At the r2SCAN level, CsTl4F5 [C2/m] shows an enthalpy of formation of -2.0 eV/atom. At the r2SCAN level, LaCuBi2 [P4/nmm] shows a ρ of 9.58 g cm⁻³, an energy relative to competing phases of 22 meV atom⁻¹, an E_coh of 3.73 eV/atom and an electronic DOS g(EF) of 0.34 per eV per atom.